Crystal  Symmetry  System  Functional  Result
Pd8AgSb2  Immm  -  DFT (r2SCAN)  electrons per atom (filled shells, Pd 4d) 9.4; band centre from the Fermi level (filled shells, Pd 4d) -2.75 eV; electrons per atom (filled shells, Ag 4d) 9.8; band centre from the Fermi level (filled shells, Ag 4d) -4.25 eV; electrons per atom (filled shells, Sb 5s) 1.5; band centre from the Fermi level (filled shells, Sb 5s) -10.38 eV
PtFr$_{2}$H$_{2}$  I4/mmm, no. 139  -  r2SCAN+rVV10  mean electron effective mass 0.35 electron masses
AlZnCa$_{4}$  P4/mmm, no. 123  -  DFT (r2SCAN)  interband ε2 (0.5 eV) 66; interband ε2 (0.75 eV) 34; interband ε2 (1 eV) 27; interband ε2 (1.25 eV) 20; interband ε2 (1.5 eV) 13; interband ε2 (2 eV) 7.1
PtMgAs  F$\bar{4}$3m, no. 216  -  DFT (r2SCAN)  reflectance (450 nm) 35 %; reflectance (550 nm) 31 %; reflectance (633 nm) 44 %; reflectance (650 nm) 46 %
Hf$_{2}$SrBaO$_{6}$  I$\bar{4}$2m, no. 121  -  DFT (r2SCAN)  r2SCAN gap without the coupling 4.50 eV
In$_{4}$PtIrSr$_{2}$  Amm2, no. 38  -  DFT (r2SCAN)  electrons per atom (filled shells, In 5p) 2.3; band centre from the Fermi level (filled shells, In 5p) -2.75 eV
Ga$_{16}$Ni$_{7}$Ti$_{6}$  Fm$\bar{3}$m, no. 225  -  DFT (r2SCAN)  elastic constant (C11) 216 GPa; elastic constant (C12) 97.1 GPa; elastic constant (C44) 95.5 GPa
La2MgIr3Sn4  P-4m2  193Ir Mössbauer spectrum  DFT (r2SCAN)  mean isomer shift against Ir metal -0.08 mm/s
GaSr$_{2}$Ge$_{6}$  C2/m, no. 12  -  DFT (r2SCAN)  formation energy -0.3 eV per atom
RhFe$_{5}$Hf$_{6}$  Immm, no. 71  -  DFT (r2SCAN)  largest spin moment within a sphere 1.33 μB
SnAg$_{2}$Mg$_{8}$  Imm2, no. 44  -  DFT (r2SCAN)  colour CIELAB (L*) 90; colour CIELAB (a*) -1; colour CIELAB (b*) -1; colour CIELAB (C*) 1
C$_{24}$H$_{40}$N$_{2}$O$_{4}$  P$\bar{1}$, no. 2  -  r2SCAN+rVV10  mean electron effective mass 20.00 electron masses